Relaxed structures from a DFT study of SiMe2(NMe2)2 adsorbed on bare Pd(111)

They can include metastable forms and reference structures, such as a clean host or a free molecule. Learned potentials proposed many of the starting structures, and made any amorphous part.

A slab (C6H18N2Pd64Si), relaxed in r2SCAN+rVV10 with the first 32 atoms held:
91
Lattice="11.0037 0 0 -5.5019 9.5295 0 0 0 28" pbc="T T F"
Pd 0 1.589 5
Pd 2.751 1.589 5
Pd 5.503 1.589 5
Pd 8.254 1.589 5
Pd -1.375 3.971 5
Pd 1.375 3.971 5
Pd 4.127 3.971 5
Pd 6.878 3.971 5
Pd -2.751 6.354 5
Pd 0 6.354 5
Pd 2.751 6.354 5
Pd 5.503 6.354 5
Pd -4.127 8.736 5
Pd -1.375 8.736 5
Pd 1.375 8.736 5
Pd 4.127 8.736 5
Pd 1.375 0.794 7.246
Pd 4.127 0.794 7.246
Pd 6.878 0.794 7.246
Pd 9.629 0.794 7.246
Pd 0 3.177 7.246
Pd 2.751 3.177 7.246
Pd 5.503 3.177 7.246
Pd 8.254 3.177 7.246
Pd -1.375 5.559 7.246
Pd 1.375 5.559 7.246
Pd 4.127 5.559 7.246
Pd 6.878 5.559 7.246
Pd -2.751 7.942 7.246
Pd 0 7.942 7.246
Pd 2.751 7.942 7.246
Pd 5.503 7.942 7.246
Pd 0.001 0.001 9.471
Pd 5.505 0.001 9.471
Pd -1.368 2.403 9.502
Pd 1.38 2.385 9.472
Pd 4.128 2.382 9.477
Pd 6.878 2.38 9.47
Pd -2.735 4.755 9.505
Pd -0.01 4.771 9.546
Pd 2.751 4.76 9.472
Pd 5.504 4.767 9.471
Pd -4.121 7.144 9.472
Pd -1.359 7.139 9.505
Pd 1.361 7.131 9.502
Pd 4.127 7.147 9.47
Pd -2.752 9.527 9.471
Pd 2.757 9.526 9.463
Pd 0.024 1.559 11.716
Pd 2.767 1.58 11.739
Pd 5.508 1.585 11.74
Pd 8.253 1.565 11.711
Pd 1.41 3.95 11.731
Pd 4.141 3.961 11.739
Pd 6.862 3.962 11.713
Pd 2.787 6.347 11.715
Pd 5.509 6.35 11.74
Pd -2.771 6.364 11.719
Pd -4.12 8.73 11.74
Pd 1.396 8.747 11.712
Pd 4.14 8.727 11.736
Pd -1.376 8.753 11.713
Pd -1.365 3.959 11.874
Pd 0.015 6.352 11.874
H 1.918 3.861 13.884
H 7.428 3.676 14.025
H -0.859 8.411 14.033
H 8.854 1.886 14.103
N -1.48 3.885 14.143
N 0.01 6.493 14.145
H 1.406 8.073 14.098
H -0.391 2.054 14.156
H 2.141 6.467 14.175
H -2.027 7.106 14.249
H -3.034 5.338 14.263
C -1.327 2.464 14.542
C 8.162 4.304 14.549
C 1.315 7.076 14.547
C -1.039 7.457 14.548
C 1.447 3.97 14.877
Si -0.174 4.869 14.885
H 1.333 2.967 15.29
H 2.156 4.509 15.51
H 9.639 2.349 15.636
H 8.014 4.179 15.63
H 1.387 7.179 15.641
H -1.016 7.64 15.631
C -0.649 5.134 16.679
H -1.593 5.661 16.816
H -0.727 4.173 17.194
H 0.129 5.707 17.192

A slab (C6H18N2Pd64Si), relaxed in r2SCAN+rVV10 with the first 32 atoms held:
91
Lattice="11.0037 0 0 -5.5019 9.5295 0 0 0 28" pbc="T T F"
Pd 0 1.589 5
Pd 2.751 1.589 5
Pd 5.503 1.589 5
Pd 8.254 1.589 5
Pd -1.375 3.971 5
Pd 1.375 3.971 5
Pd 4.127 3.971 5
Pd 6.878 3.971 5
Pd -2.751 6.354 5
Pd 0 6.354 5
Pd 2.751 6.354 5
Pd 5.503 6.354 5
Pd -4.127 8.736 5
Pd -1.375 8.736 5
Pd 1.375 8.736 5
Pd 4.127 8.736 5
Pd 1.375 0.794 7.246
Pd 4.127 0.794 7.246
Pd 6.878 0.794 7.246
Pd 9.629 0.794 7.246
Pd 0 3.177 7.246
Pd 2.751 3.177 7.246
Pd 5.503 3.177 7.246
Pd 8.254 3.177 7.246
Pd -1.375 5.559 7.246
Pd 1.375 5.559 7.246
Pd 4.127 5.559 7.246
Pd 6.878 5.559 7.246
Pd -2.751 7.942 7.246
Pd 0 7.942 7.246
Pd 2.751 7.942 7.246
Pd 5.503 7.942 7.246
Pd -1.371 2.378 9.469
Pd 1.377 2.384 9.47
Pd 4.125 2.38 9.471
Pd 6.879 2.381 9.478
Pd 0.002 4.78 9.503
Pd 2.755 4.78 9.506
Pd 5.505 4.763 9.471
Pd 8.252 4.763 9.47
Pd -4.126 7.149 9.466
Pd -1.355 7.138 9.505
Pd 1.376 7.129 9.548
Pd 4.108 7.137 9.503
Pd -5.5 9.526 9.469
Pd -2.749 9.526 9.471
Pd 0.004 9.528 9.471
Pd 2.748 9.527 9.469
Pd 0.012 1.578 11.736
Pd 2.758 1.579 11.739
Pd 5.509 1.59 11.736
Pd 8.261 1.588 11.735
Pd -1.385 3.942 11.71
Pd 1.384 3.93 11.715
Pd 4.148 3.947 11.718
Pd 6.884 3.962 11.741
Pd -2.763 6.346 11.716
Pd 5.526 6.347 11.718
Pd -4.118 8.732 11.738
Pd -1.38 8.753 11.719
Pd 1.382 8.763 11.727
Pd 4.147 8.754 11.712
Pd 0.004 6.347 11.876
Pd 2.76 6.352 11.878
H 1.268 9.248 13.88
H -1.315 4.516 14.018
H 4.141 4.63 14.044
N -0.128 6.255 14.145
N 2.875 6.313 14.149
H -2.203 6.626 14.102
H 4.931 6.778 14.108
H 0.406 4.195 14.239
H -1.213 8.089 14.178
H 3.874 8.195 14.153
H 2.438 4.231 14.275
C -0.408 4.856 14.538
C 4.01 7.184 14.544
C 3.221 4.934 14.562
C -1.303 7.066 14.55
Si 1.359 6.93 14.888
C 1.313 8.782 14.88
H 0.437 9.128 15.434
H 2.197 9.181 15.382
H -0.581 4.774 15.619
H 3.398 4.876 15.644
H -1.426 7.074 15.644
H 4.127 7.218 15.638
C 1.368 6.388 16.683
H 1.393 5.306 16.82
H 0.48 6.768 17.194
H 2.236 6.808 17.198

A slab (C6H18N2Pd64Si), relaxed in rev-vdW-DF2 with the first 32 atoms held:
91
Lattice="11.0752 0 0 -5.5376 9.5914 0 0 0 28.182" pbc="T T F"
Pd 0 1.599 5.033
Pd 2.769 1.599 5.033
Pd 5.539 1.599 5.033
Pd 8.308 1.599 5.033
Pd -1.384 3.997 5.033
Pd 1.384 3.997 5.033
Pd 4.154 3.997 5.033
Pd 6.923 3.997 5.033
Pd -2.769 6.395 5.033
Pd 0 6.395 5.033
Pd 2.769 6.395 5.033
Pd 5.539 6.395 5.033
Pd -4.154 8.793 5.033
Pd -1.384 8.793 5.033
Pd 1.384 8.793 5.033
Pd 4.154 8.793 5.033
Pd 1.384 0.799 7.293
Pd 4.154 0.799 7.293
Pd 6.923 0.799 7.293
Pd 9.692 0.799 7.293
Pd 0 3.198 7.293
Pd 2.769 3.198 7.293
Pd 5.539 3.198 7.293
Pd 8.308 3.198 7.293
Pd -1.384 5.595 7.293
Pd 1.384 5.595 7.293
Pd 4.154 5.595 7.293
Pd 6.923 5.595 7.293
Pd -2.769 7.994 7.293
Pd 0 7.994 7.293
Pd 2.769 7.994 7.293
Pd 5.539 7.994 7.293
Pd 2.763 0 9.529
Pd 5.537 0.004 9.529
Pd 11.072 0.002 9.531
Pd 1.384 2.403 9.53
Pd 4.151 2.4 9.537
Pd 6.919 2.397 9.529
Pd 2.765 4.795 9.53
Pd 5.536 4.801 9.531
Pd -4.153 7.193 9.532
Pd 4.149 7.195 9.532
Pd 2.772 9.589 9.522
Pd -1.381 2.422 9.562
Pd -2.756 4.787 9.566
Pd -0.016 4.805 9.606
Pd -1.372 7.187 9.563
Pd 1.364 7.179 9.564
Pd 0.017 1.576 11.782
Pd 2.776 1.595 11.808
Pd 5.536 1.6 11.811
Pd 8.299 1.581 11.781
Pd 1.41 3.983 11.796
Pd 4.16 3.993 11.809
Pd 6.902 3.991 11.783
Pd -2.795 6.406 11.786
Pd 2.794 6.392 11.788
Pd 5.537 6.394 11.813
Pd -4.154 8.791 11.811
Pd -1.391 8.814 11.778
Pd 1.395 8.807 11.781
Pd 4.158 8.788 11.807
Pd -1.381 3.987 11.962
Pd 0.003 6.397 11.961
H 1.825 3.747 13.982
H -0.982 8.443 14.128
H 8.982 1.871 14.207
H 7.495 3.634 14.153
H 1.308 8.188 14.215
H -0.329 2.092 14.278
N -1.481 3.898 14.264
N -0.035 6.551 14.26
H 2.104 6.601 14.312
H -2.107 7.084 14.339
H 7.999 5.32 14.395
C -1.129 7.477 14.649
C -1.287 2.475 14.659
C 8.221 4.283 14.678
C 1.246 7.185 14.674
C 1.452 4.016 14.993
Si -0.181 4.912 15.008
H 2.225 4.634 15.472
H 1.366 3.083 15.57
H -1.127 7.667 15.739
H -1.333 2.352 15.76
H 8.079 4.152 15.768
H 1.303 7.301 15.776
C -0.651 5.17 16.815
H -1.606 5.692 16.961
H -0.719 4.197 17.327
H 0.131 5.749 17.329

A slab (C6H18N2Pd64Si), relaxed in vdW-DF2 with the first 32 atoms held:
91
Lattice="11.5682 0 0 -5.7841 10.0183 0 0 0 29.4364" pbc="T T F"
Pd 0 1.671 5.257
Pd 2.892 1.671 5.257
Pd 5.785 1.671 5.257
Pd 8.677 1.671 5.257
Pd -1.446 4.175 5.257
Pd 1.445 4.175 5.257
Pd 4.339 4.175 5.257
Pd 7.231 4.175 5.257
Pd -2.892 6.68 5.257
Pd 0 6.68 5.257
Pd 2.892 6.68 5.257
Pd 5.785 6.68 5.257
Pd -4.339 9.184 5.257
Pd -1.446 9.184 5.257
Pd 1.445 9.184 5.257
Pd 4.339 9.184 5.257
Pd 1.445 0.835 7.618
Pd 4.339 0.835 7.618
Pd 7.231 0.835 7.618
Pd 10.123 0.835 7.618
Pd 0 3.34 7.618
Pd 2.892 3.34 7.618
Pd 5.785 3.34 7.618
Pd 8.677 3.34 7.618
Pd -1.446 5.844 7.618
Pd 1.445 5.844 7.618
Pd 4.339 5.844 7.618
Pd 7.231 5.844 7.618
Pd -2.892 8.349 7.618
Pd 0 8.349 7.618
Pd 2.892 8.349 7.618
Pd 5.785 8.349 7.618
Pd 1.447 2.506 9.947
Pd 7.23 2.502 9.949
Pd 2.891 5.008 9.947
Pd 5.784 5.015 9.949
Pd -4.335 7.513 9.95
Pd 2.897 10.016 9.944
Pd 5.786 0.002 9.95
Pd 11.565 0.003 9.954
Pd -1.44 2.534 9.992
Pd 4.338 2.505 9.957
Pd -2.875 4.999 9.987
Pd -0.016 5.018 10.029
Pd -1.428 7.505 9.989
Pd 1.424 7.495 9.991
Pd 4.335 7.517 9.952
Pd -2.896 10.015 9.95
Pd 0.022 1.645 12.308
Pd 8.675 1.65 12.301
Pd 2.906 1.661 12.329
Pd 5.789 1.667 12.332
Pd 1.483 4.152 12.298
Pd 4.352 4.166 12.328
Pd 7.211 4.164 12.296
Pd -2.916 6.695 12.301
Pd 2.927 6.672 12.304
Pd 5.789 6.678 12.332
Pd -4.334 9.181 12.333
Pd -1.445 9.204 12.3
Pd 1.464 9.194 12.302
Pd 4.349 9.178 12.331
Pd -1.438 4.173 12.497
Pd 0.009 6.671 12.498
H 1.708 3.965 14.704
H 9.263 2.187 14.943
H 7.884 4.052 14.873
H 1.402 8.339 14.942
H -0.89 8.694 14.891
H -0.55 2.289 15.084
N -1.569 4.178 15.071
H -3.089 5.69 15.115
H 2.129 6.736 15.061
N -0.017 6.763 15.076
H -2.061 7.409 15.159
C -1.487 2.719 15.434
C 8.618 4.654 15.417
C 1.318 7.363 15.426
C -1.073 7.767 15.44
C 1.38 4.161 15.733
Si -0.228 5.129 15.83
H 1.273 3.196 16.234
H 2.182 4.704 16.238
H 9.989 2.565 16.52
H 8.414 4.556 16.492
H 1.425 7.508 16.512
H -1.061 7.994 16.515
C -0.649 5.379 17.665
H -1.574 5.936 17.828
H -0.751 4.412 18.167
H 0.156 5.922 18.169
